First-principles data

monoclinic Al4Cu5Co (space group No. 12) / PET-OMat-S (machine-learned potential) / lowest optical phonon at the zone centre (negative if imaginary): 82.96 cm⁻¹
TiAu3Zn3 (space group R-3) / r2SCAN meta-GGA (remark: doubtful) / lowest optical phonon at the zone centre (negative if imaginary): 48.36 cm⁻¹